DFT results

At the r2SCAN level, monoclinic Al2CuSe3Cl (Cm) shows an ε(0) of 7.1. At the PBEsol level, tetragonal AlCd2LiSe4 (I-42m) shows a bulk modulus K of 44 GPa. According to HISS, Na2LiH2At (I4/mmm) (remark: doubtful: it includes the strain energy of another functional's geometry) has a mixing energy relative to Na3H2At and Li3H2At in the I4/mmm structure of -7.656 meV atom⁻¹. At the PBEsol level, half-Heusler FeVSb (uniaxial ε_[001] = +1.5%, ε_⊥ = 0) shows an energy difference ΔE with respect to the unstrained lattice of 3.216 meV atom⁻¹ and a uniaxial stress (tension positive) of 4.416 GPa. At the PET-MAD-S 1.6 (machine-learned potential) level, rhombohedral BaNa4As2 (R-3m) shows an enthalpy of formation of -0.77 eV per atom. According to PBEsol, AlTe (Fm-3m) (on the lattice of GaTe) has a density of states within about 0.2 eV of the Fermi energy of 0.438 states/eV per atom and a Fermi velocity averaged over the Fermi surface of 9.993 10⁵ m/s. At the PET-MAD-S 1.6 (machine-learned potential) level, B3PAsSb (P3m1) (at 4 GPa) shows an average volume per atom of 14.0 Å³/atom. At the CHGNet 0.3.0+D3(BJ) (machine-learned potential) level, orthorhombic copper metagermanate (remark: not the ground state) shows a lowest q = 0 optical phonon frequency ν_opt (minus sign if imaginary) of 46.64 cm^-1.